First-principles data

lonsdaleite-type tin
functional: HSE06
calculated band gap: 0.0 eV
measured: Sn (α (gray tin)): band gap 0.0 eV

Ba2Zn4Bi3P [C222], +3% biaxial strain in the (001) plane
functional: r²SCAN+SOC
remark: doubtful
density of states within about 0.2 eV of the Fermi level: 0.247 states/eV per atom
energy relative to the unstrained cell: 12.11 meV/atom

V4Ir6AlIn [I4/mmm]
functional: PBEsol
volume: 14 Å³ per atom

CdNaCsSe₂ [#119], using the CsNaCdS₂ cell parameters
functional: r²SCANh
calculated band gap: 2.5 eV

Al₂B [#164]
functional: r²SCAN+D3(BJ)
volume: 14 Å³ per atom

YSAt [#11]
functional: r²SCAN
remark: without LO-TO splitting
highest zone-center phonon frequency: 278 cm⁻¹

ZnN₆ [#14], biaxially strained by +1% in the (100) plane
functional: r²SCAN+D3(BJ)
lowest optical phonon at the zone centre (negative if imaginary): 31.77 cm⁻¹

GaAl2P3 [Imm2]
functional: r²SCAN
volume: 20 Å³ per atom

Pd₄PtNb [#10]
functional: MACE-MPA-0 (machine-learned potential)
volume: 16 Å³ per atom

SnSrF₆ [#148]
functional: r²SCAN0
volume: 20 Å³ per atom

AgPdO₂ [#47], under biaxial strain of +2% in the (001) plane, other dimensions fixed
functional: r²SCAN
lowest optical phonon at the zone centre (negative if imaginary): 113.5 cm⁻¹

CoRhFeSi [#216], uniaxial [001] strain of -1%
functional: LDA
net magnetic moment: 1.1 μB per atom